Computed values

r2SCAN gives TlPb2CmTe4 [I4/mmm] a ΔEf of -0.80 eV per atom.
r2SCAN gives F6 Rb2 S1 [C2/m] a ΔEf of -2.27 eV per atom.
r2SCAN+U+rVV10 predicts that Cl6 Cr1 Cs2 Li1 [P-3m1] has a ΔEf of -1.99 eV per atom.
r2SCAN predicts that Ca1 Pd5 [P6/mmm] has a ΔEf of -0.37 eV per atom.
r2SCAN predicts that Ca4MnS5 [R-3m] has a ΔEf of -2.16 eV per atom.
r2SCAN gives YCu4In [F-43m] a ΔEf of -0.30 eV per atom.
r2SCAN predicts that MnO(SO4)·H2O [C2] has a ΔEf of -1.41 eV per atom.
r2SCAN+rVV10 gives Co2 Ta2 Te4 Zr1 [P-3m1] a ΔEf of -0.55 eV per atom.
PBE gives RbCaBi [P4/nmm] a ΔEf of -0.72 eV per atom.
r2SCAN+rVV10 gives F8 Sn1 Ti1 [P4/mmm] a ΔEf of -3.12 eV per atom.
r2SCAN+D4 gives Cl5 Sb1 [P63/mmc] a ΔEf of -0.86 eV per atom.
PBE gives Cr2RhPt5 [I4/mmm] a ΔEf of -0.23 eV per atom.